Simulation summary

one Ru atom adsorbed on clean p(2×2)-reconstructed Si(100) with asymmetric dimers, adsorbate–surface reactions permitted | DFT-PBEsol (remark: the same calculation in r2SCAN+rVV10 missed its lab check; an atom lies within the surface; it reacts with the surface, and a lower structure may well be missing) | binding energy against the free atom (positive if bound) 8.82 eV
single Co atom on pristine α-MoO<sub>3</sub>(010), without surface reaction | HSE06+D3(BJ)//r2SCAN+rVV10 (remark: the same calculation in r2SCAN+rVV10 missed its lab check; an atom lies within the surface) | binding energy against the free atom (positive if bound) 3.53 eV
single Sb adatom on α-cristobalite SiO2(101) with 2.4 OSiMe3 and 2.4 OH per nm², without surface reaction | DFT-PBEsol (remark: the same calculation in r2SCAN+rVV10 missed its lab check; an atom lies within the surface) | binding energy against the free atom (positive if bound) 0.02 eV
individual Fe atom on an uncovered InP(110) substrate, adsorbate–surface reactions permitted | rev-vdW-DF2 (remark: the same calculation in r2SCAN+rVV10 missed its lab check; an atom lies within the surface; it reacts with the surface, and a lower structure may well be missing) | binding energy against the free atom (positive if bound) 3.89 eV